DFT results

We ran r2SCAN+rVV10 on GaZn2SbN4 (#7) and found that its rigidity modulus is 81 GPa and its modulus of elasticity is 210 GPa. We ran r2SCAN+rVV10 on SnBeAg2Te4 (#121) and found that its rigidity modulus is 16 GPa and its modulus of elasticity is 43 GPa. We ran r2SCAN on Hf3NiS6 (#11) and found that its rigidity modulus is 41 GPa and its modulus of elasticity is 101 GPa. When SnSeS (#216) is calculated with r2SCAN+rVV10, the rigidity modulus is 28 GPa and the modulus of elasticity is 69 GPa.